Simulation summary

LAK gives FeB-type YPt (space group Pnma) (r2SCAN structure, axes b < c < a) a (ρ₀λ)_a, constant mean free path of 14.6 ×10⁻¹⁶ Ω m², a ρ₀λ product along b (constant mean free path approximation) of 13.7 ×10⁻¹⁶ Ω m², a product of bulk resistivity and electron mean free path for current along c, with constant mean free path of 24.4 ×10⁻¹⁶ Ω m² and a resistivity × mean free path (constant MFP, based on direction-averaged conductivity) of 16.4 ×10⁻¹⁶ Ω m². r2SCAN + spin-orbit coupling predicts that Li$_{2}$MgIn (space group Fm$\bar{3}$m, no. 225) (relaxed using the r2SCAN functional) has a ρ₀λ figure of merit in the constant-mean-free-path approximation of 11.8 ×10⁻¹⁶ Ω m². LAK gives Mg$_{5}$In$_{2}$ (space group Ibam, no. 72) (DFT-r2SCAN optimised structure, c$_{0}$ < a$_{0}$ < b$_{0}$) a (ρ₀λ)_a, constant mean free path of 15.3 ×10⁻¹⁶ Ω m², a ρ₀λ product along b (constant mean free path approximation) of 14.0 ×10⁻¹⁶ Ω m², a product of bulk resistivity and electron mean free path for current along c, with constant mean free path of 16.2 ×10⁻¹⁶ Ω m² and a resistivity × mean free path (constant MFP, based on direction-averaged conductivity) of 15.1 ×10⁻¹⁶ Ω m². r²SCAN gives Li8Pb3 (space group R-3m) (r2SCAN structure) a (ρ₀λ)_a, constant mean free path of 19.9 ×10⁻¹⁶ Ω m², a product of bulk resistivity and electron mean free path for current along c, with constant mean free path of 47.3 ×10⁻¹⁶ Ω m² and a resistivity × mean free path (constant MFP, based on direction-averaged conductivity) of 24.7 ×10⁻¹⁶ Ω m². r²SCAN gives Y$_{2}$Al (space group Pnma, no. 62) (r²SCAN geometry, b < a < c setting) a (ρ₀λ)_a, constant mean free path of 23.2 ×10⁻¹⁶ Ω m², a ρ₀λ product along b (constant mean free path approximation) of 31.8 ×10⁻¹⁶ Ω m², a product of bulk resistivity and electron mean free path for current along c, with constant mean free path of 22.0 ×10⁻¹⁶ Ω m² and a resistivity × mean free path (constant MFP, based on direction-averaged conductivity) of 25.0 ×10⁻¹⁶ Ω m². PBEsol predicts that Zr$_{5}$Ni$_{4}$Al (space group P4/m, no. 83) (relaxed using the r2SCAN functional) has a (ρ₀λ)_a, constant mean free path of 25.7 ×10⁻¹⁶ Ω m², a product of bulk resistivity and electron mean free path for current along c, with constant mean free path of 13.0 ×10⁻¹⁶ Ω m² and a resistivity × mean free path (constant MFP, based on direction-averaged conductivity) of 19.4 ×10⁻¹⁶ Ω m². r²SCAN predicts that TiCuGe (space group Pnma, no. 62) (r²SCAN geometry, b < a < c setting) has a (ρ₀λ)_a, constant mean free path of 13.6 ×10⁻¹⁶ Ω m², a ρ₀λ product along b (constant mean free path approximation) of 25.6 ×10⁻¹⁶ Ω m², a product of bulk resistivity and electron mean free path for current along c, with constant mean free path of 24.4 ×10⁻¹⁶ Ω m² and a resistivity × mean free path (constant MFP, based on direction-averaged conductivity) of 19.5 ×10⁻¹⁶ Ω m². HSE06 gives Li$_{2}$CuSn (space group F$\bar{4}$3m, no. 216) (relaxed using the r2SCAN functional) a ρ₀λ figure of merit in the constant-mean-free-path approximation of 11.1 ×10⁻¹⁶ Ω m². r2SCAN + spin-orbit coupling gives Pt2Si (space group I4/mmm) (r2SCAN structure) a (ρ₀λ)_a, constant mean free path of 17.8 ×10⁻¹⁶ Ω m², a product of bulk resistivity and electron mean free path for current along c, with constant mean free path of 6.74 ×10⁻¹⁶ Ω m² and a resistivity × mean free path (constant MFP, based on direction-averaged conductivity) of 11.5 ×10⁻¹⁶ Ω m². r2SCAN + spin-orbit coupling gives Ir$_{2}$Si (space group Pnma, no. 62) (r²SCAN geometry, b < a < c setting) a (ρ₀λ)_a, constant mean free path of 17.5 ×10⁻¹⁶ Ω m², a ρ₀λ product along b (constant mean free path approximation) of 15.6 ×10⁻¹⁶ Ω m², a product of bulk resistivity and electron mean free path for current along c, with constant mean free path of 30.8 ×10⁻¹⁶ Ω m² and a resistivity × mean free path (constant MFP, based on direction-averaged conductivity) of 19.5 ×10⁻¹⁶ Ω m². r²SCAN gives SrRu$_{2}$P$_{2}$ (space group I4/mmm, no. 139) (relaxed using the r2SCAN functional) a (ρ₀λ)_a, constant mean free path of 19.0 ×10⁻¹⁶ Ω m², a product of bulk resistivity and electron mean free path for current along c, with constant mean free path of 23.9 ×10⁻¹⁶ Ω m² and a resistivity × mean free path (constant MFP, based on direction-averaged conductivity) of 20.4 ×10⁻¹⁶ Ω m². HSE06 gives Mg$_{3}$Ni$_{2}$Ga (space group Fd$\bar{3}$m, no. 227) (relaxed using the r2SCAN functional) a ρ₀λ figure of merit in the constant-mean-free-path approximation of 14.5 ×10⁻¹⁶ Ω m².